Calculated properties

compound  symmetry  case  method  theoretical band gap E_g [eV]
CdHgSeTe  R3m  biaxially strained by +3% in the (0001) plane, cell otherwise fixed  HSE06  0.18
Mg2SiS4  Fd-3m  -  optB88-vdW  1.04
Al3BP3As  Pmm2  -  LDA  0.67
MoFe3Si2  P4/mmm  +0.8% uniaxial strain along [001]  vdW-DF-C09  0.00